Computed values

formula & space group & case & method & Seebeck coefficient with 10²⁰ holes per cm³ at 300 K from the bands alone [μV/K] & conductivity mass with 10²⁰ holes per cm³ at 300 K [mₑ] & complexity factor with 10²⁰ holes per cm³ at 300 K & peak power factor with holes at 300 K for 10 fs [μW/(cm K²)] & peak power factor with holes at 300 K for 10 fs along the best axis [μW/(cm K²)] & ratio of the best axis's peak power factor with holes at 300 K to the worst axis's at that doping \\
\hline
Ba3 O1 Pb1 & P6_3/mmc & temperature: 300, bands: hse06, doping: 20 & Boltzmann transport at a constant relaxation time (r2SCAN's bands fitted to HSE06's, with spin-orbit coupling) & 57 & 0.32 & 1.4 & 4.5 & 6.3 & 7.3 \\
cubic antiperovskite Ca3GeO & Pm-3m & temperature: 300, bands: hse06, doping: 20 & Boltzmann transport at a constant relaxation time (r2SCAN's bands fitted to HSE06's, with spin-orbit coupling) & 61 & 0.21 & 3.2 & 3.8 & 3.8 & 1.0 \\
Ba4Bi2O & I4/mmm & temperature: 300, bands: hse06, doping: 20 & Boltzmann transport at a constant relaxation time (r2SCAN's bands fitted to HSE06's, with spin-orbit coupling) & 42 & 0.30 & 1.0 & 4.3 & 6.4 & 112.6 \\
Ag1 Bi1 Te2 & R3m & temperature: 300, bands: hse06, doping: 20 & Boltzmann transport at a constant relaxation time (r2SCAN's bands fitted to HSE06's, with spin-orbit coupling) & 154 & 0.63 & 3.2 & 13.7 & 15.2 & 1.4 \\